First-principles data

Ti6Co7 in #166 was studied in GGA-PBEsol, where its lowest ω_opt(Γ) (< 0 if imaginary) equals 96.95 cm^-1. Within r2SCAN+D3(BJ)-ATM, a neutral In_Ga center in Sc2InGaN4 in #160 (32-atom cell, from the pure elements) is found to have an energy of formation of 0.66 eV. Within MS-B86bl, Ti2NiSi2 in #127 is found to have a D(E) averaged from about 0.4 eV below to about 0.4 eV above EF of 0.549 states/eV per atom. Within PET-OMAD-S (machine-learned potential), MgHfZrPd in #99 is found to have a ΔHf of -0.41 eV atom⁻¹. the TiWMoAl(110) surface in #216 (6.6 Å film) was studied in EAM (force field), where its γ_surf equals 1.63 J m⁻². A neutral Na-on-Li antisite in NaLiBe2P2 in P-3m1 (54-atom cell) was studied in GGA-PBEsol, where its calculated widest DOS gap near the Fermi level EF equals 1.466 eV and its calculated gap between the highest occupied and lowest unoccupied levels equals 1.466 eV. Within HSE, CaScAuSe3 in P21/m is found to have a calculated widest DOS gap near the Fermi level EF of 0.519 eV and a calculated gap between the highest occupied and lowest unoccupied levels of 0.519 eV. Cu2SnTe3 in Cc was studied in GGA-PBEsol, where its ΔHf equals -0.10 eV atom⁻¹. When Cu2SnTe3 (phase not stated) is measured, the formation enthalpy is -118.7 kJ/mol (298 K, EMF). Within LDA, Au substituting for V in scheelite-type YVO4 in I41/a (1 in 4) is found to have a net spin magnetization integrated over the cell of 2 μB and a largest local magnetic moment (spin contribution) of 0.453 μB. Within LDA, the MoPAs(010) surface in #36 (5.7 Å film) (remark: doubtful: it includes the strain energy of another functional's geometry) is found to have a γ_surf of 1.35 J m⁻². Within HSE, the Sn4GeTe5(110) surface in #79 (13.9 Å film) is found to have an electron affinity (EA) of 3.44 eV. Within r²SCAN, the Ag2Cu3(001) surface in #129 (16.4 Å film) is found to have a mean NN distance of 2.592 Å, a slab thickness d between the centres of the outermost atoms of 14.48 Å and a smallest interatomic separation of 2.458 Å. Within r²SCAN, K substituting for La in La2CuO4 in Cmce (1 in 8) (remark: doubtful: the average over energy may be far from the value at the Fermi level itself, and can even change the other way) is found to have a D(E) averaged from about 0.4 eV below to about 0.4 eV above EF of 0.208 states/eV per atom. A B_O center (4-fold site) in Pb3O4 in #55 (1 in 16) was studied in DD-RSH-CAM (remark: doubtful), where its calculated widest DOS gap near the Fermi level EF equals 0.453 eV, its net spin magnetization integrated over the cell equals 0.500 μB and its largest local magnetic moment (spin contribution) equals 0.164 μB. As measured, undoped Pb3O4 (red lead, P42/mbc) has a band gap of 2.14 eV. Within HSE, the (110) surface of HfNbMnCo in F-43m (4.3 Å film) is found to have a D(E) averaged from about 0.2 eV below to about 0.2 eV above EF of 0.423 states/eV per atom, a spin polarisation near the Fermi level of -37.70 % and a largest local magnetic moment (spin contribution) of 3.758 μB. the Sc4Zr5(110) surface in #139 (6.7 Å film) was studied in r²SCAN, where its γ_surf equals 1.23 J m⁻². Within vdW-DF3-opt1, NiCu2Al3 in #123 is found to have a calculated energy gap of 0.00 eV. Within LDA, a W_Mg center in antifluorite Mg2Si (1 in 32) is found to have a net spin magnetization integrated over the cell of 0.008 μB and a largest local magnetic moment (spin contribution) of 0.003 μB. Within r2SCAN+rVV10, TaNi6Zn in #123 is found to have a D(E) averaged from about 0.4 eV below to about 0.4 eV above EF of 0.746 states/eV per atom. the Mg2CdZnTe4(11-20) surface in #160 (11.2 Å film) was studied in optB88-vdW, where its electron affinity (EA) equals 3.62 eV. Within r²SCAN, BaRu2O6 in #55 is found to have a D(E) averaged from about 0.4 eV below to about 0.4 eV above EF of 0.645 states/eV per atom. A Mg_Ti center in ZrTiFe2 in #123 (1 in 8) was studied in r2SCAN+SOC (remark: doubtful: it includes the strain energy of another functional's geometry), where its substitutional energy equals 1.43 eV. Within r²SCAN, the LaTiPt2Zn(100) surface in #119 (8.1 Å film) is found to have a γ_surf of 1.43 J m⁻². Within HSE, the InGa3N2Sb2(010) surface in #8 (9.5 Å film) is found to have an electron affinity (EA) of 4.00 eV.